[AM05] Mg₂GaBiO₆ (R3): calculated smallest valence-to-conduction band gap at the same k-point = 1.475 eV
[r2SCAN+D3(BJ)] H (Pa3̄), under an applied pressure of 4 GPa: calculated smallest valence-to-conduction band gap at the same k-point = 10.26 eV; vs expt.: H2 (solid, P63/mmc) at ambient pressure: band gap 15.0 eV (solid molecular hydrogen)
[SOGGA] CaGa₂Bi₂O₇ (R32): electron effective mass = 0.90 m_e
[BLYP] Zr₃VC₄ (Cmmm): enthalpy of formation = -0.78 eV/atom
[PBEsol] Cs₂LaAgBr₆ (Fm3̄m): enthalpy of formation = -1.73 eV/atom
[r2SCAN] Cs₃Bi₃Se₅S (Cm): average distance from Se to its 3 nearest neighbors = 2.981 Å, average distance from S to its 3 nearest neighbors = 2.877 Å
[r2SCAN+rVV10] TaMo₂Ga (P4/mmm): enthalpy of formation = -0.09 eV/atom
[PBEsol] Rb5CuSbAs (R3m): C13 = 4.28 GPa, C33 = 42.26 GPa, C44 = 2.23 GPa, ν_VRH = 0.346
[AM05] WNi₄ (R3̄m): calculated band-gap energy = 0.00 eV
[r2SCAN+D3(BJ)] BTe (R-3m): density = 5.557 g cm⁻³, nearest-neighbor distance averaged over all atoms = 1.987 Å, lattice parameter along the a axis = 3.569 Å, c lattice constant = 22.50 Å, B-site bond length averaged over the 4 nearest neighbours = 2.143 Å
[PET-OMAD-S (machine-learned potential)] TaZr₃Mo₃Al (R3) (remark: without LO-TO splitting): maximum zone-center phonon frequency (no LO-TO splitting) = 299 1/cm
[PBEsol] Ag2CuTaTe4 (P-42m), at 1.5 GPa: static k value = 9.5